formula	case	method	remark	A_iso(⁶⁹Ga) [MHz]	axial hyperfine coupling constant b of ⁶⁹Ga (with A∥ = a + 2b) [MHz]
gallium arsenide	iridium substitutional on gallium (Ir_Ga), charge +1, spin 1/2, about C3v symmetry, nucleus: Ga with 4 As at 2.45 to 2.46 Å, 7.02 Å from the atom with the most spin, mean of 3 alike	PBEsol on HSE06 geometries	sensitive to the k-mesh; rough, as it's sensitive to the k-mesh; the isotropic part lacks core polarization	26.3	0.98